Calculations on Ti-doped Σ11 (332)[11̄0] symmetric tilt grain boundary in fcc Al (optimal segregation site, A = 1.12 nm² per solute atom) with r2SCAN (remark: may depend on the cell's size) yield a distance from the Ti solute to the nearest Al atom of 2.71 Å, a Q_Bader(Ti solute) of 0.90 e and a Voronoi volume V_V of solute Ti of 15.6 Å³.